DFT results

When a neutral missing Mg atom in NdMg₂Pd₉ (P4/mmm) (magnesium-rich environment) is calculated with r2SCAN, the formation energy E_f is 3.1 eV. We ran r2SCAN on substitutional P on the N site adjacent to substitutional P on the N site in GaN and found that its binding energy of the complex (P_N⁺¹ + P_N⁺¹ -> (P_N-P_N)⁺², isolated defects minus complex) is 0.72 eV and its binding energy of the complex (P_N⁰ + P_N⁰ -> (P_N-P_N)⁰, isolated defects minus complex) is -0.02 eV. When substitutional F on the O site in zircon LuVO₄ is calculated with r2SCAN with HSE06 band edges (remark: further charges may be stable), the number of singly occupied orbitals in the +1 charge state is 0.00 and the number of singly occupied orbitals in the 0 charge state is 1. When the H interstitial in GeSiS₃ (P2₁/c) (growth conditions giving the lowest defect formation energy) is calculated with r2SCAN+rVV10 with HSE06 band edges, the defect formation energy of the +1 charge state for E_F at the valence band edge is 0.19 eV, the defect formation energy of the 0 charge state for E_F at the valence band edge is 1.86 eV and the defect formation energy of the -1 charge state for E_F at the valence band edge is 2.86 eV. We ran r2SCAN on a (110)-oriented LaCr₄Al₈ surface (I4/mmm) (outermost layer half a plane of LaCr₂, subsurface 2 Al) and found that its μ_loc (topmost Cr atoms) is 3.52 μ_B. We ran HSE06 on a (112̄2)-oriented SrFeRuO₆ surface (P312) (outermost layer O, subsurface 2 O, from the bulk band edges) and found that its IP is 7.0 eV. We ran r2SCAN on the (10-10) surface of U2Ti (P6/mmm) (ending in U over Ti) and found that its surface relaxation Δz of the outer U atoms (relative to the slab center, outward positive) is -0.20 angstrom. We ran r2SCAN on HfTiN2 (I41/amd) and found that its ΔE_f is -1.9 eV atom⁻¹. When a (001)-oriented Nb₂C surface (Pbcn) (outermost layer Nb, subsurface C) is calculated with r2SCAN, the half the trace of the surface stress tensor (tensile positive) is 2.3 N/m. When a missing Ge atom in Cs₂RbGe₂Br₇ (C2/m) is calculated with r2SCAN+rVV10 with HSE06 band edges (remark: further charges may be stable), the number of singly occupied orbitals in the -1 charge state is 1 and the number of singly occupied orbitals in the -2 charge state is 0.00. When the (0001) surface of BaMg2Bi2 (P-3m1) (ending in half a plane of Ba over Bi) is calculated with r2SCAN+rVV10 (remark: The ionisation energy lies outside the usual range, so it may be wrong), the surface energy is 0.8 J m-2. When a missing Ga atom in α-GaGeTe is calculated with r2SCAN+rVV10 with HSE06 band edges (remark: further charges may be stable), the zero-phonon line for hole capture in charge state -2 is 0.64 eV, the reorganisation energy λ for hole capture by a centre of charge -2 is 0.31 eV, the average phonon energy ⟨ħω⟩ for hole trapping at a defect of charge -2 is 9 meV, the lower-bound Huang-Rhys factor for capture of a hole by the defect with charge -2 is 34.0, the classical NMP hole-capture barrier (initial charge state -2) is 0.09 eV and the emission peak energy for radiative hole capture in charge state -2 is 0.33 eV. When a neutral missing P atom in SrPt₄P₆ (C2/c) (Wyckoff position 8f (0.11, 0.48, 0.69), in the P-rich limit) is calculated with r2SCAN, the formation energy E_f is 4.0 eV. When a (102̄)-oriented BaCaVO(PO₄)₂ surface (P2₁/c) (outermost layer Ba, subsurface O, from the bulk band edges) is calculated with HSE06, the IP is 5.6 eV. We ran DD-RSH-CAM on Co on Al's site in AgCd2AlO4 (I-42m) and found that its (+1/0) CTL above the VBM is 0.43 eV and its (+1/0) CTL below the CBM is 2.03 eV. When a (011̄2)-oriented Fe₂Co₃Ge surface (P3̄m1) (outermost layer Fe₂Co₃Ge, subsurface Fe₂Co₃Ge) is calculated with r2SCAN, the work function φ is 4.8 eV.